First-principles data

## amorphous InGaZnO4, O atom (bonded to 1 In and 2 Ga; 3.47 Å from the defect) at interstitial H (charge -1; as H on metal; nearest metals Zn at 1.7 Å, Zn at 1.7 Å, Ga at 2.8 Å, Zn at 3.4 Å and Ga at 3.5 Å)
r2SCAN results
remark: such values missed their lab check; a learned potential made the glass; usually not the lowest form at this charge; includes a lasting rearrangement of the glass
quadrupole coupling C_Q of ¹⁷O: 5.18 MHz
field-gradient asymmetry η: 0.43